DFT results

MS0 predicts that a neutral missing S atom (VS) (site 3 of 6) in Hf5S6Se2Te2 (Cm, monoclinic) (30-atom cell, from the pure elements) (remark: doubtful: it includes the strain energy of another functional's geometry) has a defect formation energy of 3.88 eV. r2SCAN+SOC gives neutral antisite Pt on the W sublattice (PtW) (next to 8 Pt and 4 W) in WPt (Amm2, orthorhombic) (36-atom cell, Pt-rich) (remark: doubtful: it includes the strain energy of another functional's geometry) a defect formation energy of 0.33 eV. HSE06 predicts that neutral antisite In on the As sublattice (InAs) (site 3 of 6) in In8PAs6Sb (Cm, monoclinic) (32-atom cell, from the pure elements) (remark: doubtful: it includes the strain energy of another functional's geometry) has a defect formation energy of 2.37 eV. PBEsol predicts that a neutral missing Y atom (VY) (14-fold site) in Y3AlN (Cmcm, orthorhombic) (30-atom cell, from the pure elements) has a defect formation energy of 2.95 eV. r2SCAN+rVV10 predicts that a neutral missing Br atom (VBr) (site 1 of 2) in KNaSr2Br6 (R3, rhombohedral) (30-atom cell, from the pure elements) has a defect formation energy of 4.65 eV. LDA predicts that a neutral O interstitial in Ca2Pt3Zn (R-3m) (24-atom cell, from the pure elements) (remark: doubtful: it includes the strain energy of another functional's geometry) has a defect formation energy of -2.21 eV. PBEsol predicts that a neutral missing Au atom (VAu) in NiAuZn6 (P4/mmm, tetragonal) (32-atom cell, from the pure elements) has a defect formation energy of 0.93 eV. HSE06 predicts that a neutral H interstitial (H_i) in ZnSn2 (Fm-3m, cubic) (24-atom cell, Sn-rich) (remark: doubtful: it includes the strain energy of another functional's geometry) has a defect formation energy of 1.20 eV. PET-OMAD-S+D3(BJ) (machine-learned potential) gives a neutral Al vacancy (site 2 of 6) in Al6NP4As (Pm) (24-atom cell, from the pure elements) a defect formation energy of 3.88 eV. PET-OMat-S (machine-learned potential) predicts that a neutral missing Mg atom (VMg) (6-fold site) in Mg5PdZn2 (Fmmm, orthorhombic) (32-atom cell, from the pure elements) has a defect formation energy of 0.51 eV. PBEsol predicts that a neutral missing O atom (VO) in SrRuCoO6 (P312, trigonal) (27-atom cell, from the pure elements) (remark: doubtful) has a defect formation energy of 2.12 eV. r2SCAN-L gives neutral antisite Si on the Ru sublattice (SiRu) in CaRuIrSi2 (I-4m2, tetragonal) (25-atom cell, from the pure elements) (remark: doubtful: it includes the strain energy of another functional's geometry) a defect formation energy of 2.18 eV. HSE06 predicts that a neutral Cu vacancy (site 1 of 2) in Cu3AsSe4 (Pmn21) (32-atom cell, from the pure elements) (remark: doubtful: it includes the strain energy of another functional's geometry) has a defect formation energy of 0.89 eV. PBEsol predicts that a neutral missing Al atom (VAl) (site 3 of 6) in RuCu3Al6 (P3m1, trigonal) (30-atom cell, from the pure elements) has a defect formation energy of 2.84 eV. r²SCAN predicts that a neutral missing In atom (VIn) in PdNi2InSb (P3m1, trigonal) (30-atom cell, from the pure elements) has a defect formation energy of 2.82 eV. vdW-DF-cx gives a neutral Rb vacancy in CsRbCdHgSb2 (P3m1) (24-atom cell, from the pure elements) (remark: doubtful: it includes the strain energy of another functional's geometry) a defect formation energy of 2.79 eV.